With r²SCAN+SOC + a Boltzmann size-effect model, we obtain for CsCl-type LiAg (Pm-3m) (no grain boundaries, completely diffuse surface scattering, orientation average) (remark: not checked against measurements; its bulk resistivity comes from a calculation that missed its lab check) an electrical resistivity as a 5 nm thin film at 295 K of 17.7 μΩ-cm, an electrical resistivity as a 10 nm thin film at 295 K of 12.9 μΩ-cm, an electrical resistivity as a 20 nm thin film at 295 K of 10.3 μΩ-cm and an electrical resistivity as a 50 nm thin film at 295 K of 8.69 μΩ-cm. With r²SCAN+rVV10, we obtain for the TaF5/β-Si3N4(0001) adsorption system with site densities of 6.0 per nm² for NH2 and 6.0 per nm² for NH (not dissociated, surface concentration 0.67E14 cm-2) a shortest Ta-N bond length between adsorbate and surface of 2.23 Å, a d_min(H···F) for N-H···F hydrogen bonds donated by the surface of 2.11 Å and a largest Δd(Ta-F) on adsorption of 0.051 Å. With DD-RSH-CAM, we obtain for H on Se's site in GeAsSe (Pnna) (remark: a charge may not be stable; this method missed its lab check on levels) an emission bandwidth at room temperature for electron capture by a center of charge +1 of 0.46 eV. With ωB97M-V/C-PCM//B3LYP-D4, we obtain for Si–N bond cleavage in the silicon nitride cluster model Si(NHSiH3)3-NH2 by HF with H3PO4 in aqueous solution (3 additional explicit water molecules, 1 M preassociated etchant, associative pathway) (remark: this method missed its lab check) an Int3 adduct free energy vs. free reactants (25 °C) of -42.3 kJ mol⁻¹, a Gibbs free energy of the fourth transition state (Si-O bond cleavage) relative to the separated reactants at 25 °C of 0.1 kJ mol⁻¹, a Gibbs free energy change from the separated reactants to the fourth intermediate (an adduct) at 25 °C of -44.1 kJ mol⁻¹, a G(TS5) − G(separated reactants) for H transfer at 25 °C of -27.1 kJ mol⁻¹, a ΔG(INT5, adduct) at 25 °C relative to separated reactants of -28.2 kJ mol⁻¹ and a relative free energy of TS6 (Si-N scission, 25 °C, isolated reactants = 0) of -15.9 kJ mol⁻¹. Calculations on layered hexagonal phase of Al0.75Sc0.25N with an indium cation fraction of 4.17%, constrained to stay flat (fully relaxed, single Al34Sc12In2N48 SQS) with HSE06 on r²SCAN+rVV10 geometries (remark: this method missed its lab check) yield a computed bandgap energy (counting any defect levels) of 3.14 eV. Calculations on an isolated pair of neutral Ti and Sn atoms (lowest electronic state found, the interaction energy over the bare nuclei's repulsion) with scalar-relativistic r²SCAN (remark: not checked against measurements; r2SCAN's free Ti atom has a configuration that isn't the lowest in CCSD(T)) yield a screening function of the repulsive pair potential at 1.6 Å of 0.00134, a screening function of the repulsive pair potential at 1.8 Å of 0.000582, a screening function of the repulsive pair potential at 2 Å of 0.000157, a screening function of the repulsive pair potential at 2.2 Å of -9.59e-05 and a screening function of the repulsive pair potential at 2.4 Å of -0.000244. With rev-vdW-DF2, we obtain for the reaction NH3* + Cl* → NH2* + HCl* on Mo/Si-terminated tetragonal MoSi2(110) a N–H distance in the transition state, breaking bond of 1.68 Å, a H···Cl distance in the TS geometry (bond making) of 1.39 Å, an abs(ν_imag) at the TS, rigid slab of 320 cm⁻¹, a Q_ads^TS (Bader, net) of -0.71 e and a ZPE difference between transition state and initial state of -0.15 eV. With DFT-PBEsol, we obtain for Si at the coincidence interface of W(001) with TiN(001) (one solute atom per 0.80 nm², matched at 8:9 surface cells, rotated by 45°, TiN strained by -0.2% and -0.2%) (remark: the same calculation in r2SCAN missed its lab check; an idealized interface, with no sites tried inside the TiN) a solute-induced change in the work of separation per solute atom in the Rice-Wang model, solute on the W side after fracture (negative = embrittling) of -0.83 eV. Calculations on an H atom (neighbours Zn at 1.64 Å (which has 1 O), Ga at 1.70 Å (3 O); nearest O at 2.54 and 2.77 Å) at an O vacancy holding one H (charge -1; as H on metal; the missing O was bonded to 1 Ga and 2 Zn; nearest metals Zn at 1.8 Å, Zn at 2.5 Å, Ga at 2.7 Å, Zn at 3.4 Å and Ga at 3.8 Å) in amorphous InGaZnO4 of low density (5.53 g/cm³) with DFT-r2SCAN (remark: such values missed their lab check, which had only other elements; a learned potential made the glass; metals trap two of the electrons, and in HSE06 such forms are almost never as stable as charge +1) yield a quadrupolar coupling C_Q(²H) of 0.057 MHz and a η_Q of 0.71. Calculations on the reaction Sc(py)* + 3 F* → Sc vacancy + ScF3(py)(g) (py = pyridine) at a top Sc atom (originally bonded to 5 F) on fivefold-coordinated site on ScF3(100) (simulation cell with a 1.62 nm² cross-section parallel to the surface) with RPBE//r²SCAN+rVV10 (remark: not checked against measurements; the vacancy's form may be peculiar to r2SCAN+rVV10) yield an E_des of the etch product of 4.32 eV. With HSE06 on r²SCAN+rVV10 geometries, we obtain for yttrium and niobium co-doped ZrO2, monoclinic P21/c polymorph, 6.25% and 6.25% of cation sites respectively (on a (001) polar-phase template at -2% epitaxial strain, in its own energetically favored orientation, one Zr28Y2Nb2O64 quasirandom configuration) (remark: not checked against measurements) a computed bandgap energy (counting any defect levels) of 4.74 eV. With transition-state theory on r²SCAN+rVV10, we obtain for MoF6 adsorbed on a full inhibitor layer of ethanol (bound by EtOH + OH* → C2H5O* + H2O; 5.4 per nm²) on a-Al2O3 (7.2 OH/nm²) (cell footprint 1.11 nm²) (remark: not checked against measurements; one patch of a glass that a learned potential made; the adsorbed precursor has a lower state, perhaps behind a barrier; the slab has a lower form; with estimated vibrations) a lg(k_des/s⁻¹), molecular desorption, T = 250 °C of 11.9. Calculations on the B–O complex (B_C–O_i) in 4H-silicon carbide (4H polytype, charge +2, spin 1/2, on the quasi-cubic site of C, about Cs symmetry, nucleus: O with 1 B at 1.32 Å and 2 Si at 1.80 to 1.83 Å, part of the defect, 1.32 Å from the atom with the most spin) with DD-PBE0 on HSE06 geometries yield a ¹⁷O isotropic hyperfine coupling constant of -11.1 MHz, an anisotropic ¹⁷O hyperfine coupling constant b (A∥ = a + 2b) of -21.5 MHz, an eQV_zz/h at the ¹⁷O nucleus of 5.96 MHz and a N↑ − N↓ in the atom's Voronoi cell of 0.116 electrons. Calculations on the reaction Al(CH3CH(CH2)CH3)2(CH3CH(CH3)O)* → Al(CH3CH(CH2)CH3)2* + CH3CH(CH3)O* on Al-terminated Al3Ti(110) with optB88-vdW//rev-vdW-DF2 (remark: this method puts whole depositions too far uphill) yield a ΔE_rxn (species adsorbed separately) of 0.22 eV. Calculations on the gas-phase reaction PH2(SMe) → PH2 + SMe with a collision-limit estimate on ωB97M(2)//PBE0-D3(BJ) (remark: not checked against measurements) yield a maximum possible log10 k∞ at 200 °C, k∞ in s⁻¹ of -11.7, a maximum possible log10 k∞ at 300 °C, k∞ in s⁻¹ of -6.5 and a maximum possible log10 k∞ at 400 °C, k∞ in s⁻¹ of -2.9. Calculations on MoF6 adsorbed on fluorine-functionalized amorphous HfO2 at a coverage of 6.7 F/nm² (1.19 nm² periodic slab, gas held at 10 Pa) with transition-state theory on rev-vdW-DF2//r²SCAN+rVV10 (remark: not checked against measurements; includes a rearrangement of the surface; one patch of a glass that a learned potential made; the slab has a lower form) yield a log10 of the equilibrium fractional coverage of the molecular (non-dissociated) precursor state at 250 °C, ignoring its reactions of -4.7.